* isolated neutral Zr–Ba diatomic system, Ba → Zr (at rest), vs. E<sub>lab</sub>, classical scattering on the repulsive part of V(r), lowest state found: scalar-relativistic r²SCAN (remark: not checked against measurements) nuclear stopping cross section (at 251 eV) 691 eV Å², nuclear stopping cross section (at 752 eV) 1300 eV Å², nuclear stopping cross section (at 2505 eV) 2330 eV Å², nuclear stopping cross section (at 7516 eV) 3740 eV Å²
* isolated neutral Be–Rh diatomic system, Be → Rh (at rest), vs. E<sub>lab</sub>, classical scattering on the repulsive part of V(r), lowest state found: scalar-relativistic r²SCAN (remark: not checked against measurements) nuclear stopping cross section (at 109 eV) 34.3 eV Å², nuclear stopping cross section (at 326 eV) 57.6 eV Å², nuclear stopping cross section (at 1088 eV) 86.5 eV Å², nuclear stopping cross section (at 3263 eV) 109 eV Å²
* isolated neutral Ca–Lu diatomic system, Lu → Ca (at rest), vs. E<sub>lab</sub>, classical scattering on the repulsive part of V(r), lowest state found: scalar-relativistic r²SCAN (remark: not checked against measurements) nuclear stopping cross section (at 537 eV) 689 eV Å², nuclear stopping cross section (at 1610 eV) 1260 eV Å², nuclear stopping cross section (at 5366 eV) 2290 eV Å², nuclear stopping cross section (at 16097 eV) 3610 eV Å²
* isolated neutral I–Pt diatomic system, Pt → I (at rest), vs. E<sub>lab</sub>, classical scattering on the repulsive part of V(r), lowest state found: scalar-relativistic r²SCAN (remark: not checked against measurements) nuclear stopping cross section (at 254 eV) 692 eV Å², nuclear stopping cross section (at 761 eV) 1400 eV Å², nuclear stopping cross section (at 2537 eV) 2710 eV Å², nuclear stopping cross section (at 7612 eV) 4580 eV Å²
* isolated neutral Ru–Xe diatomic system, Ru → Xe (at rest), vs. E<sub>lab</sub>, classical scattering on the repulsive part of V(r), lowest state found: scalar-relativistic r²SCAN (remark: not checked against measurements) nuclear stopping cross section (at 177 eV) 477 eV Å², nuclear stopping cross section (at 531 eV) 926 eV Å², nuclear stopping cross section (at 1770 eV) 1720 eV Å², nuclear stopping cross section (at 5309 eV) 2800 eV Å²
* an isolated pair of neutral He and B atoms, lowest electronic state found, classical scattering by the repulsive part of the potential, He striking B at rest, by laboratory energy: scalar-relativistic r²SCAN (remark: not checked against measurements) nuclear stopping cross section (at 137 eV) 30.6 eV Å², nuclear stopping cross section (at 411 eV) 35.9 eV Å², nuclear stopping cross section (at 1370 eV) 29.6 eV Å²
* an isolated pair of neutral K and Ca atoms, lowest electronic state found, classical scattering by the repulsive part of the potential, K striking Ca at rest, by laboratory energy: scalar-relativistic r²SCAN (remark: not checked against measurements) nuclear stopping cross section (at 198 eV) 369 eV Å², nuclear stopping cross section (at 593 eV) 605 eV Å², nuclear stopping cross section (at 1976 eV) 938 eV Å², nuclear stopping cross section (at 5927 eV) 1230 eV Å²
* an isolated pair of neutral Sc and Ir atoms, lowest electronic state found, classical scattering by the repulsive part of the potential, Sc striking Ir at rest, by laboratory energy: scalar-relativistic r²SCAN (remark: not checked against measurements) nuclear stopping cross section (at 123 eV) 151 eV Å², nuclear stopping cross section (at 370 eV) 300 eV Å², nuclear stopping cross section (at 1234 eV) 574 eV Å², nuclear stopping cross section (at 3702 eV) 920 eV Å²
* an isolated pair of neutral Se and Ba atoms, lowest electronic state found, classical scattering by the repulsive part of the potential, Se striking Ba at rest, by laboratory energy: scalar-relativistic r²SCAN (remark: not checked against measurements) nuclear stopping cross section (at 158 eV) 398 eV Å², nuclear stopping cross section (at 473 eV) 730 eV Å², nuclear stopping cross section (at 1575 eV) 1310 eV Å², nuclear stopping cross section (at 4725 eV) 2060 eV Å²
* an isolated pair of neutral O and Fe atoms, lowest electronic state found, classical scattering by the repulsive part of the potential, O striking Fe at rest, by laboratory energy: scalar-relativistic r²SCAN (remark: not checked against measurements) nuclear stopping cross section (at 129 eV) 86.4 eV Å², nuclear stopping cross section (at 386 eV) 154 eV Å², nuclear stopping cross section (at 1286 eV) 260 eV Å², nuclear stopping cross section (at 3859 eV) 337 eV Å²
* isolated neutral K–In diatomic system, In → K (at rest), vs. E<sub>lab</sub>, classical scattering on the repulsive part of V(r), lowest state found: scalar-relativistic r²SCAN (remark: not checked against measurements) nuclear stopping cross section (at 394 eV) 672 eV Å², nuclear stopping cross section (at 1181 eV) 1180 eV Å², nuclear stopping cross section (at 3937 eV) 2070 eV Å², nuclear stopping cross section (at 11810 eV) 3060 eV Å²
* isolated neutral Hf–Bi diatomic system, Hf → Bi (at rest), vs. E<sub>lab</sub>, classical scattering on the repulsive part of V(r), lowest state found: scalar-relativistic r²SCAN (remark: not checked against measurements) nuclear stopping cross section (at 185 eV) 558 eV Å², nuclear stopping cross section (at 556 eV) 1080 eV Å², nuclear stopping cross section (at 1854 eV) 2110 eV Å², nuclear stopping cross section (at 5562 eV) 3680 eV Å²
* isolated neutral He–Zr diatomic system, Zr → He (at rest), vs. E<sub>lab</sub>, classical scattering on the repulsive part of V(r), lowest state found: scalar-relativistic r²SCAN (remark: not checked against measurements) nuclear stopping cross section (at 2379 eV) 317 eV Å², nuclear stopping cross section (at 7137 eV) 469 eV Å², nuclear stopping cross section (at 23791 eV) 601 eV Å², nuclear stopping cross section (at 71374 eV) 619 eV Å²
* isolated neutral Br–Re diatomic system, Re → Br (at rest), vs. E<sub>lab</sub>, classical scattering on the repulsive part of V(r), lowest state found: scalar-relativistic r²SCAN (remark: not checked against measurements) nuclear stopping cross section (at 333 eV) 683 eV Å², nuclear stopping cross section (at 999 eV) 1330 eV Å², nuclear stopping cross section (at 3330 eV) 2490 eV Å², nuclear stopping cross section (at 9991 eV) 4150 eV Å²
* an isolated pair of neutral Be and Sr atoms, lowest electronic state found, classical scattering by the repulsive part of the potential, Be striking Sr at rest, by laboratory energy: scalar-relativistic r²SCAN (remark: not checked against measurements) nuclear stopping cross section (at 110 eV) 45.1 eV Å², nuclear stopping cross section (at 331 eV) 68.3 eV Å², nuclear stopping cross section (at 1103 eV) 96.3 eV Å², nuclear stopping cross section (at 3309 eV) 111 eV Å²
* isolated neutral Mg–Rb diatomic system, Mg → Rb (at rest), vs. E<sub>lab</sub>, classical scattering on the repulsive part of V(r), lowest state found: scalar-relativistic r²SCAN (remark: not checked against measurements) nuclear stopping cross section (at 128 eV) 165 eV Å², nuclear stopping cross section (at 385 eV) 266 eV Å², nuclear stopping cross section (at 1284 eV) 431 eV Å², nuclear stopping cross section (at 3853 eV) 586 eV Å²
* an isolated pair of neutral B and Fe atoms, lowest electronic state found, classical scattering by the repulsive part of the potential, B striking Fe at rest, by laboratory energy: scalar-relativistic r²SCAN (remark: not checked against measurements) nuclear stopping cross section (at 119 eV) 55.8 eV Å², nuclear stopping cross section (at 358 eV) 95.3 eV Å², nuclear stopping cross section (at 1194 eV) 140 eV Å², nuclear stopping cross section (at 3581 eV) 169 eV Å²
* isolated neutral O–V diatomic system, O → V (at rest), vs. E<sub>lab</sub>, classical scattering on the repulsive part of V(r), lowest state found: scalar-relativistic r²SCAN (remark: not checked against measurements) nuclear stopping cross section (at 131 eV) 93.4 eV Å², nuclear stopping cross section (at 394 eV) 169 eV Å², nuclear stopping cross section (at 1314 eV) 275 eV Å², nuclear stopping cross section (at 3942 eV) 341 eV Å²
* isolated neutral Cu–Os diatomic system, Cu → Os (at rest), vs. E<sub>lab</sub>, classical scattering on the repulsive part of V(r), lowest state found: scalar-relativistic r²SCAN (remark: not checked against measurements) nuclear stopping cross section (at 133 eV) 211 eV Å², nuclear stopping cross section (at 400 eV) 413 eV Å², nuclear stopping cross section (at 1334 eV) 802 eV Å², nuclear stopping cross section (at 4002 eV) 1360 eV Å²
* isolated neutral P–Mo diatomic system, Mo → P (at rest), vs. E<sub>lab</sub>, classical scattering on the repulsive part of V(r), lowest state found: scalar-relativistic r²SCAN (remark: not checked against measurements) nuclear stopping cross section (at 410 eV) 575 eV Å², nuclear stopping cross section (at 1229 eV) 1050 eV Å², nuclear stopping cross section (at 4098 eV) 1720 eV Å², nuclear stopping cross section (at 12293 eV) 2480 eV Å²
* isolated neutral B–Sr diatomic system, B → Sr (at rest), vs. E<sub>lab</sub>, classical scattering on the repulsive part of V(r), lowest state found: scalar-relativistic r²SCAN (remark: not checked against measurements) nuclear stopping cross section (at 112 eV) 55.3 eV Å², nuclear stopping cross section (at 337 eV) 89.4 eV Å², nuclear stopping cross section (at 1123 eV) 130 eV Å², nuclear stopping cross section (at 3370 eV) 159 eV Å²
* isolated neutral N–Tl diatomic system, N → Tl (at rest), vs. E<sub>lab</sub>, classical scattering on the repulsive part of V(r), lowest state found: scalar-relativistic r²SCAN (remark: not checked against measurements) nuclear stopping cross section (at 107 eV) 39.2 eV Å², nuclear stopping cross section (at 321 eV) 70.7 eV Å², nuclear stopping cross section (at 1069 eV) 121 eV Å², nuclear stopping cross section (at 3206 eV) 172 eV Å²
* isolated neutral Mo–La diatomic system, La → Mo (at rest), vs. E<sub>lab</sub>, classical scattering on the repulsive part of V(r), lowest state found: scalar-relativistic r²SCAN (remark: not checked against measurements) nuclear stopping cross section (at 245 eV) 614 eV Å², nuclear stopping cross section (at 734 eV) 1220 eV Å², nuclear stopping cross section (at 2448 eV) 2300 eV Å², nuclear stopping cross section (at 7343 eV) 3750 eV Å²
* isolated neutral Ar–Y diatomic system, Y → Ar (at rest), vs. E<sub>lab</sub>, classical scattering on the repulsive part of V(r), lowest state found: scalar-relativistic r²SCAN (remark: not checked against measurements) nuclear stopping cross section (at 323 eV) 605 eV Å², nuclear stopping cross section (at 968 eV) 1050 eV Å², nuclear stopping cross section (at 3226 eV) 1690 eV Å², nuclear stopping cross section (at 9677 eV) 2420 eV Å²